Simulation summary

otherwise H-saturated Si(001)(2×1), reaction SiH3CH3(g) → SiH3* + CH3* (dissociative adsorption) at the two atoms of one dimer (bare Ge and bare Ge), surface cell area 2.36 nm²
functional: transition-state theory on rev-vdW-DF2//r2SCAN+rVV10
remark: r2SCAN+rVV10 missed its lab check on barriers
lg(k/s⁻¹), adsorbed state → TS, at 800 °C: 5.5
lg(k/s⁻¹), adsorbed state → TS, at 1000 °C: 6.5

clean Si(001)-2x1, reaction Si3H8(g) → Si3H7* + H* (dissociative adsorption) at neighbouring atoms of two dimers in one row (bare Si and bare Si), surface cell area 2.36 nm²
functional: transition-state theory on rev-vdW-DF2//r2SCAN+rVV10
remark: r2SCAN+rVV10 missed its lab check on barriers
lg(k/s⁻¹), adsorbed state → TS, at 800 °C: 10.9
lg(k/s⁻¹), adsorbed state → TS, at 1000 °C: 11.1

α-cristobalite SiO2(101) with 4.9 NH2 per nm², reaction N-H* + SiCl4 → N-SiCl3* + HCl (first ligand exchange), 1.63 nm² cell
functional: transition-state theory on HSE06-D3(BJ)//r2SCAN+rVV10 with a ωB97M-V cluster correction
remark: r2SCAN+rVV10 missed its lab check on barriers; the surface is metastable, as it has a lower form
log10(k_f/s⁻¹) at 300 °C starting from the adsorbed pre-reaction complex: 10.7
log10(k_f/s⁻¹) at 400 °C starting from the adsorbed pre-reaction complex: 11.0

otherwise clean Si(001)-2×1, with one Sb atom in the nearest like top site that isn't bonded to the site, reaction H* + H* → H2(g) (recombinative desorption) at the two atoms of one dimer (Si-H and Si-H), 2.36 nm² cell
functional: transition-state theory on RPBE//r2SCAN+rVV10
remark: r2SCAN+rVV10 missed its lab check on barriers
log10 k (k in s⁻¹) at 400 °C: -4.3
log10 k (k in s⁻¹) at 600 °C: -0.2
log10 k (k in s⁻¹) at 800 °C: 2.4
log10 k (k in s⁻¹) at 1000 °C: 4.1

beta-Si3N4 (0001) surface, 6.0 NH2/nm² + 6.0 NH/nm², reaction N-H* + SiCl4 → N-SiCl3* + HCl (first ligand exchange), surface cell area 1.50 nm²
functional: transition-state theory on r2SCAN+rVV10
remark: this method missed its lab check on barriers; a lower path may exist
lg(k/s⁻¹), adsorbed state → TS, at 300 °C: 11.2
lg(k/s⁻¹), adsorbed state → TS, at 400 °C: 11.4